Computed values

The band of the Sb-H stretch of SbH2 bonded to Si (2 modes per cell) at the reacting site after the step SbH3(g) → SbH2* + H* (at two bonded surface atoms (bare Si and bare Si)) on otherwise hydrogen-terminated Si(110) surface (1.3 nm² cell) was studied in r²SCAN+rVV10 (remark: not checked against measurements; this method's intensities are noisy on Si and Ge, and weak ones by twofold or more; the product may have lower forms), where its per-cell infrared absorption intensity for light polarized normal to the surface equals 27 km/mol. Within GGA-PBEsol, the band of the bend of OH bonded to Si (the higher in wavenumber of 2 such; one mode per cell) at the reacting site before the step O-H* + O-SiH3* → (O)2SiH2* + H2 (earlier: SiH3(NiPr2) binds at O-H and loses NiPr2 as HNiPr2) on amorphous SiO2 with a surface OH density of 4.1 nm⁻² (1.5 nm² cell) (remark: not checked against measurements; one small patch, and a learned potential made the glass) is found to have a per-cell infrared absorption intensity for light polarized normal to the surface of 35 km/mol.